First-principles data

[LDA] orthorhombic YNi2Rh3 (Cmmm) (remark: doubtful: it includes the strain energy of another functional's geometry): alloy formation enthalpy from the P6/mmm parent compounds YNi5 and YRh5 = 2.884 meV atom⁻¹